DFT results

Compound; System; Theory; Remark; Largest free energy barrier at 25 °C measured from the reactants or any preceding minimum [kJ mol⁻¹]
aqueous-phase scission of the germanium–oxygen bond in Ge(OH)-OGeOH (a molecular model for GeO) by the HF2⁻ ion; with 3 extra explicit water molecules and 1 M etchant, via an associative route other than the lowest route identified; ωB97M-V/SMD//B3LYP-D4; "this method missed its lab check; rough, as a constrained structure stands in for a saddle"; 67.5